First-principles data

Task: estimate the r2SCAN+rVV10 result for the band of the Si-O stretch of OH bonded to Si (mixed with the motion of the slab's own bonds; 2 modes per cell) at the reacting site after the step O-MoCl4* + H2O → O-MoCl3(OH)* + HCl (earlier: MoCl5 binds at O-H and loses Cl as HCl) on α-cristobalite SiO2(101) slab bearing 4.9 single silanols (≡Si-OH) per square nanometer of surface (cell area 1.6 nm²) (remark: such values missed their lab check in r2SCAN+rVV10; the product may have lower forms).
Answer: mean harmonic wavenumber weighted by IR intensity 916 cm⁻¹ and ω_harm (D in place of H) 925 cm⁻¹

Q: What does r2SCAN on PBEsol geometries give for Ni lattice sites left vacant at random in NiAl [Pm-3m] (concentration 12% on the nickel sublattice, 6.1 per 100 sites overall)?
A: The g(E_F), electronic density of states per atom at the Fermi level is 0.38 states/(eV atom).

Q: What does ωB97M-V//ωB97X-D3(BJ) give for gaseous Mo(NH3) (name: amminemolybdenum) (remark: a ground state's spin is unsure)?
A: The energy of the relaxed cation relative to the cation at the neutral geometry is -0.21 eV.

Q: What does HSE06 (partly with r2SCAN force constants) + T-matrix and Boltzmann transport give for an Al dopant on a Si site (AlSi) in zinc blende GeSi [F-43m] (ordered model, q = -1, n_def = 1×10²⁰ cm⁻³, without phonon-carrier scattering) (remark: the same calculation in r2SCAN missed its lab check on dopants that give free carriers; the change in the bonds probably reaches beyond the atoms calculated; the real, disordered material conducts heat much less well)?
A: The average phonon-defect scattering rate at 0.5 THz due to force-constant changes only is 0.0027 ns⁻¹, the average phonon-defect scattering rate at 1 THz due to force-constant changes only is 0.046 ns⁻¹, the average phonon-defect scattering rate at 1.5 THz due to force-constant changes only is 0.28 ns⁻¹, the average phonon-defect scattering rate at 2 THz due to force-constant changes only is 1.4 ns⁻¹, the average phonon-defect scattering rate at 3 THz due to force-constant changes only is 33 ns⁻¹ and the average phonon-defect scattering rate at 4 THz due to force-constant changes only is 21 ns⁻¹.